Computed values

When Ba(NH3)(BH4)2 (Pnma) is calculated with r2SCAN, the elastic tensor component C11 is 24.1 GPa, the elastic tensor component C12 is 9.6 GPa, the elastic tensor component C13 is 8.3 GPa, the elastic tensor component C22 is 34.9 GPa, the elastic tensor component C23 is 14.7 GPa and the elastic tensor component C33 is 32.7 GPa.
We ran r2SCAN+U on CsFe3(SeO3)2F6 (P-3m1) and found that its elastic tensor component C11 is 153 GPa, its elastic tensor component C12 is 57.6 GPa, its elastic tensor component C13 is 23.6 GPa, its elastic tensor component C33 is 36.7 GPa, its elastic tensor component C44 is 17.3 GPa and its elastic tensor component C14 is 4.4 GPa.
When VW6Cr (Cmmm) is calculated with r2SCAN, the elastic tensor component C44 is 164 GPa, the elastic tensor component C55 is 131 GPa and the elastic tensor component C66 is 130 GPa.
When NaSb5O8 (P-1) is calculated with r2SCAN, the elastic tensor component C45 is -0.1 GPa, the elastic tensor component C46 is -4.4 GPa and the elastic tensor component C56 is 1.1 GPa.
We ran r2SCAN+rVV10 on TiSnSe4 (P2/m) and found that its elastic tensor component C11 is 98.9 GPa, its elastic tensor component C12 is 30.3 GPa, its elastic tensor component C13 is 18.9 GPa, its elastic tensor component C22 is 95.0 GPa, its elastic tensor component C23 is 20.2 GPa and its elastic tensor component C33 is 29.5 GPa.
When Gd(C2O4)Cl·3H2O (P21/c) is calculated with r2SCAN+rVV10, the elastic tensor component C46 is 2.3 GPa.
We ran r2SCAN on YPt6In (P4/mmm) and found that its elastic tensor component C11 is 272 GPa, its elastic tensor component C12 is 162 GPa, its elastic tensor component C13 is 167 GPa, its elastic tensor component C33 is 273 GPa, its elastic tensor component C44 is 88.3 GPa and its elastic tensor component C66 is 81.1 GPa.
We ran r2SCAN on Hf3TiC4 (Cmmm) and found that its elastic tensor component C44 is 186 GPa, its elastic tensor component C55 is 198 GPa and its elastic tensor component C66 is 186 GPa.